Calculated properties

Calculations on tetragonal NaYN (No. 129) with DFT (PBEsol) yield a total magnetic moment per atom of 0.00 Bohr magnetons per atom.